Calculated properties

Formula  Space group  System  Method  Distance of the struck atom from its site (at 271.04 fs) [Å]
SiC  P63mc  recoiling C atom, 4H polytype, on one of the polytype's inequivalent sites, bonded to 4 Si, 192-atom cell at 0 K, kicked along [0.45 0.55 -1 0.12], 26° from pointing at a bonded neighbour, on a line that passes 0.8 Å from the C atom 3.0 Å ahead, one trajectory after a recoil of 51.4 eV  r2SCAN molecular dynamics  2.61